First-principles data

With HSE, we obtain for In3ScN4 in Pm a calculated minimum direct band gap of 1.729 eV.

With PBE+D3(BJ), we obtain for 1T-hafnium disulphide (+3% (0001) biaxial strain) a calculated minimum direct band gap of 1.634 eV.